{"compound": "CdS2Se2Sn3", "space_group": "R-3m", "system": "biaxially strained by +0.5% in the (0001) plane", "method": "SCAN", "remark": "doubtful: the gap is so narrow that the bands may be crossed or inverted", "calculated bandgap [eV]": 0.12}